Calculated properties

DFT (PBEsol) gives RhLaGe (I41md) a density of states within about 0.2 eV of the Fermi level of 0.625 states/eV per atom, a shear modulus (Hill average) of 18.25 GPa, a Young's modulus (Hill average) of 51.76 GPa, an elastic constant C11 of 140.9 GPa, an elastic constant C12 of 65.91 GPa and an elastic constant C13 of 99.90 GPa.
r2SCAN meta-GGA predicts that Ni2P (Fm-3m) has a resistivity at 300 K of 10.1 μΩ cm. When Ni2P (P-62m) is measured, the resistivity is 32 μΩ cm (293 K).
HSE06 hybrid DFT predicts that NiSr2BaS4 (C2/c) (remark: not the ground state; doubtful) has an electron effective mass of 1.36 m_e.
r2SCAN meta-GGA predicts that CoZrAs (F-43m) (-2.4% (001) biaxial strain) has a lowest optical phonon at the zone centre (negative if imaginary) of 207.6 cm⁻¹, a mean lattice thermal conductivity at 300 K of 24.32 W/(m K), a lattice thermal conductivity across the c axis at 300 K of 25.08 W/(m K), a lattice thermal conductivity along the c axis at 300 K of 22.80 W/(m K) and a mean lattice thermal conductivity at 300 K with a single isotope of each element of 25.14 W/(m K).
DFT (PBEsol) gives Al4Cu3Ag (Cmmm) (remark: without LO-TO splitting) a highest zone-center phonon of 309 cm-1.
r2SCAN+D4 gives BaAs2O4 (R-3m) a formation energy of -1.61 eV/atom.
SCAN gives SnPb2MgS4 (P2/m) (under uniaxial strain of +2.4% in the [100] direction) a volume of 23.9 Å³/atom.
r2SCAN meta-GGA gives NiIrMo2 (I4/mmm) a density of 13.24 g/cm³, a mean distance to the nearest neighbour of 2.653 Å, a lattice constant a of 3.751 Å, a lattice constant c of 7.893 Å and a mean distance from the Ir site to its 12 nearest neighbours of 2.699 Å.
PET-OMat-S (machine-learned potential) gives BeCd4S4Se (R3m) a lowest optical phonon at the zone centre (negative if imaginary) of 26.96 cm⁻¹.
HSEsol+SOC gives Ga2TaNbO8 (P2) an electron effective mass of 0.99 m_e.
DFT (PBEsol) gives Zn2IrSr (R3m) a computed band gap of 0.00 eV.
PET-MAD-S 1.6+D3(BJ) (machine-learned potential) predicts that Bi2SrO4 (C2/m) (under uniaxial strain of +1% in the [001] direction) has an energy relative to the unstrained cell of 0.206 meV/atom and a uniaxial stress, positive in tension of 0.354 GPa.